Calculated properties

We ran r2SCAN meta-GGA on the Si self-interstitial (Si(i)) in Pd2Si (P-62m) (remark: not checked against measurements; a lower path may exist; the crystal distorts easily, so it may depend on the cell) and found that its migration volume in the basal plane is 9.9 Å³ and its magnitude of the imaginary frequency at the saddle point for basal-plane migration is 2.2 THz.
When a missing Si atom (VSi) in PdSi (Pnma) is calculated with r2SCAN meta-GGA (remark: not checked against measurements), the migration volume ΔV_m along [010] is 1.5 Å³ and the Vineyard attempt frequency along b is 9.2 THz.